First-principles data

Task: estimate the LAK with a full core hole on r2SCAN geometries result for an O atom (neighbours Ga at 1.80 Å (which has 4 O), Zn at 1.92 Å (4 O), Zn at 1.98 Å (5 O)) in amorphous form of InGaZnO4 (melt-quench model no. 8, without defects, 1 eV smearing, energy calibration from the experimental ZnO peak position) (remark: not checked against measurements; a learned potential made the glass).
Answer: maximum cross-section σ_max of the 1st of 2 O K-edge absorption peaks 0.81 Mb and O K-edge absorption cross section at the 2nd of 2 peaks 0.55 Mb

Q: What does ωB97M-V//ωB97X-D3(BJ) give for gaseous MoO2(OMe)2 (name: dimethoxodioxomolybdenum)?
A: The O 2p contribution to the orbital from which the electron is removed in vertical ionisation is 79 %, the H 1s contribution to the orbital from which the electron is removed in vertical ionisation is 13 %, the C 2p contribution to the orbital from which the electron is removed in vertical ionisation is 7 % and the root-mean-square radius of the orbital emptied on vertical ionisation is 2.2 Å.

Task: estimate the LAK on r2SCAN geometries result for an In atom (neighbours O at 2.10, 2.16, 2.18, 2.21, 2.23 and 2.45 Å; nearest metal Ga at 3.18 Å; 4.3 Å from the defect) at an O vacancy (charge +1; the missing O was bonded to 1 In and 2 Ga; nearest metals Ga at 1.8 Å, Ga at 2.0 Å, In at 2.3 Å, In at 3.3 Å and Ga at 3.5 Å) in a-InGaO (In:Ga = 1:2) (remark: a learned potential made the glass; it may ionize in a larger cell; this form is never the stable one in HSE06).
Answer: s-orbital spin population in the atom's PAW sphere 0.004 electrons, spin-up minus spin-down p occupancy of the atom's PAW sphere 0.002 electrons and d-orbital spin population in the atom's PAW sphere 0.001 electrons

Q: What does PBEsol at r2SCAN's lattice give for a defect pair of substitutional vanadium on the Si site and an interstitial F atom in 4H-SiC (P6_3mc) (4H polytype, charge +2, Cs symmetry, atom: the defect's F, with 1 C and 1 V as neighbours)?
A: The largest wavenumber from the one-atom partial Hessian (rest of the lattice frozen) is 736 cm⁻¹.

Q: What does ωB97M-V//ωB97X-D3(BJ) give for gaseous Ru(Me-amd)(CO) (name: carbonyl(N,N'-dimethylacetamidinato)ruthenium)?
A: The energy change of the cation on relaxation from the neutral geometry is -0.36 eV.

Q: What does r2SCAN give for a Si-site vacancy (V(Si)) in IrSi (Pnma) (remark: this method missed its lab check on diffusion in compounds; the perfect crystal would probably distort at 0 K; a lower path may exist; the crystal distorts easily, so it may depend on the cell)?
A: The energy barrier for migration in the a direction, Em is 1.50 eV and the migration barrier along c is 1.50 eV.

Q: What does r2SCAN give for substitutional Li on the Cu site at the (111) intrinsic stacking fault in Cu (Fm-3m)?
A: The QTAIM charge of Li in the site adjacent to the fault plane is 0.84 e, the nearest-neighbor distance of Li on the site nearest the fault plane is 2.538 Å, the net atomic charge of Li from Bader analysis, far from the fault is 0.84 e, the nearest-neighbor distance of Li far from the fault is 2.539 Å and the ΔV_rel at a site remote from the fault plane is 0.4 Å^3.

Q: What does r2SCAN+rVV10//rev-vdW-DF2 give for the reaction of adsorbed AlH3Cl with adsorbed MoO2Cl to form adsorbed MoHO2Cl and AlH2Cl on Mo(110) (remark: the same calculation in rev-vdW-DF2 missed its lab check; a bond is so stretched that an adsorbate may be little more than its pieces; the barrier may be far too high, as the path may not begin at the reactant's lowest pose; the path may not begin at the reactant's pose; only an estimate, as no saddle converged)?
A: The E_act vs. separately adsorbed reactants is 1.15 eV.

Q: What does CCSD(T) with measured sublimation enthalpies give for the reaction IrCl(CO)3(g) → Ir(s) + 1/2 Cl2(g) + 3 CO(g)?
A: The 298 K reaction enthalpy is 2.27 eV.

Task: estimate the rev-vdW-DF2//r2SCAN+rVV10 result for the reaction O-H* + Hf(NMe2)4 → O-Hf(NMe2)3* + HNMe2 (Hf(NMe2)4 = tetrakis(dimethylamido)hafnium) at a full inhibitor layer of (diethylamino)trimethylsilane (bound by SiMe3(NEt2) + H* → SiC3H9* + C4H11N; 2.5 per nm²), less one molecule per cell, on amorphous HfO2 with 6.7 OH per nm² (1.19 nm² cell) (remark: not checked against measurements; one patch of a glass that a learned potential made).
Answer: adsorbed-product state energy with respect to the isolated reactants -1.00 eV

Q: What does rev-vdW-DF2 give for Ta(CH3OH)(CH3O)2(NH) adsorbed on N-terminated ε-TaN(10-11) (remark: this method missed its lab check)?
A: The energy of formation from Ta(s), CH4(g), H2O(g), NH3(g) and H2(g) is -2.83 eV.

Q: What does r2SCAN give for a Ga atom (bonded to 4 O; 3.48 Å from the defect) at interstitial H (charge -1; as H on metal; nearest metals In at 1.8 Å, In at 2.2 Å, Ga at 2.3 Å, In at 2.6 Å and Ga at 3.5 Å) in a-InGaO (In:Ga = 2:1) (remark: such values missed their lab check; a learned potential made the glass; usually not the lowest form at this charge)?
A: The ⁷¹Ga NMR quadrupolar coupling parameter C_Q is 16.6 MHz and the quadrupolar asymmetry parameter ηQ is 0.83.

Q: What does harmonic transition-state theory on optB88-vdW//rev-vdW-DF2 give for the reaction Al(CH3)Cl2* → AlCl2* + CH3* on W(110) (remark: the same calculation in rev-vdW-DF2 missed its lab check on barriers; no saddle, as the path falls straight to the products)?
A: The log10(k1/s⁻¹), forward step, T = 200 °C is 8.1, the log10(k1/s⁻¹), forward step, T = 300 °C is 8.7, the log10(k1/s⁻¹), forward step, T = 400 °C is 9.2 and the log10 of the probability of reaction per surface impingement from the gas at 300 °C is 0.0.

Q: What does PBEsol Born charges give for the cell's unreacted Si-H bonds (7, held in place) around the step Si-H* + AlMe3 → Si-AlMe2* + CH4 on hydrogen-terminated silicon (100)-(2×1) with one hydrogen atom at each end of every dimer (simulation cell of 1.2 nm²) (remark: not checked against measurements; rough, from few k-points)?
A: The pre-reaction IR intensity summed over their stretching modes, with the field perpendicular to the surface is 95 km/mol.

Task: estimate the a collision-limit estimate on PBE0-D3(BJ) result for the gas-phase reaction [AlMe2(NH2)]2 → 2 AlMe2(NH2) (remark: not checked against measurements).
Answer: upper limit of log10 k∞ (k∞ in s⁻¹) at 200 °C -6.3, upper limit of log10 k∞ (k∞ in s⁻¹) at 300 °C -1.7 and upper limit of log10 k∞ (k∞ in s⁻¹) at 400 °C 1.4

Task: estimate the DD-PBE0 on HSE06 geometries result for a defect pair of a N-site vacancy and an interstitial H atom (V(N)–H(i)) in sinoite (Si2N2O) (charge -1, spin 1/2, about C1 symmetry, nucleus: Si with 1 O at 1.65 Å, 2 N at 1.75 to 1.77 Å and 1 Si at 2.52 Å, 3.11 Å from the atom with the most spin) (remark: this charge is never the stable one).
Answer: ∫(ρ↑ − ρ↓) dV over the atom's Voronoi cell 0.145 electrons

Task: estimate the r2SCAN result for C on O's site next to a vacancy of O in MgO (Fm-3m) (in the lowest form on its migration path) (remark: not checked against measurements).
Answer: relaxation volume in charge state 0 9.7 Å^3

Task: estimate the r2SCAN+rVV10 result for free-standing 2H-WS2 monolayer with Mg at the W site (remark: a lower bound, as the guest's own compounds aren't counted; not checked against measurements).
Answer: formation energy E_f of the neutral defect in the W-rich limit, relative to hcp Mg 3.17 eV and formation energy E_f of the neutral defect in the S-rich limit, relative to hcp Mg 0.62 eV

Task: estimate the ωB97M-V//ωB97X-D3(BJ) result for the dissociation of gaseous IrHF2⁺ into IrHF and F⁺ (remark: not checked against measurements; a ground state's spin is unsure).
Answer: fragmentation energy at 0 K 11.70 eV

Q: What does r2SCAN give for an O atom (bonded to 2 In and 1 Zn; 2.04 Å from the defect) at an O vacancy holding two H (charge +2; as one H on metal and a hydroxyl; the missing O was bonded to 4 In; nearest metals In at 2.1 Å, In at 2.2 Å, In at 2.7 Å, In at 3.1 Å and In at 3.5 Å) in a-InZnO (In:Zn = 2:1) (remark: such values missed their lab check; a learned potential made the glass; the sign means little, as η is near 1)?
A: The ¹⁷O NMR quadrupolar coupling parameter C_Q is 4.35 MHz and the quadrupolar asymmetry parameter ηQ is 0.97.

Task: estimate the r2SCAN+rVV10 result for an O atom (in ClMoO2; bonded to Mo) of the adsorbed product of the step MoO2Cl2 → MoO2Cl* + Cl* on adsorbate-free Pt (111) facet (coverage = 0.94/nm2) (remark: the program warned about the relaxation's electronic state; the product may have lower forms).
Answer: d_O-Mo 1.68 Å and perpendicular height above the outermost heavy atom of the adsorbate-free substrate 3.0 Å

Task: estimate the r2SCAN+rVV10 result for (cyclopentadienyl)tris(dimethylamido)hafnium adsorbed on a full inhibitor layer of CF3COOH (bound by CF3COOH + NH2* → C2O2F3* + NH3; 3.4 per nm²) on non-crystalline Si3N4 with 4.3 surface NH2 and 4.3 surface NH per square nanometer (supercell area of 1.16 nm²) (remark: not checked against measurements; one patch of a glass that a learned potential made; the slab has a lower form).
Answer: ΔE_ads for the molecularly adsorbed state (negative = stable) -0.84 eV

Q: What does r2SCAN+rVV10 give for dimerized Si0.5Ge0.5(100) (2×1) with one Cl at each end of every dimer, after O adsorption at an areal density of 13.1 atoms per nm² (cell area 1.23 nm²) (remark: a rebuilt layer, which a real surface needn't reach; one random arrangement of the alloy; this method missed its lab check on level shifts)?
A: The E_VBM − E_vac for the upper half of the slab is -5.79 eV and the CBM of the slab's upper half vs. vacuum is -4.52 eV.

Q: What does r2SCAN give for an interstitial Ru atom (Ru(i)) in alpha-Al2O3 (in the q = -2 charge state) (remark: such values missed their lab check, which had only other elements)?
A: The defect-induced change in the 2p binding energy of one aluminum atom 1.8 Å from the center of the defect (initial-state model, relative to the perfect crystal) is -1.71 eV, the defect-induced change in the 2p binding energy of one aluminum atom 2.0 Å from the center of the defect (initial-state model, relative to the perfect crystal) is -1.40 eV, the defect-induced change in the 2p binding energy of one aluminum atom 2.1 Å from the center of the defect (initial-state model, relative to the perfect crystal) is -0.89 eV, the defect-induced change in the 2p binding energy of one aluminum atom 2.5 Å from the center of the defect (initial-state model, relative to the perfect crystal) is -1.97 eV, the defect-induced change in the 2p binding energy of one aluminum atom 2.8 Å from the center of the defect (initial-state model, relative to the perfect crystal) is -0.44 eV and the defect-induced change in the 2p binding energy of one aluminum atom 3.6 Å from the center of the defect (initial-state model, relative to the perfect crystal) is -0.83 eV.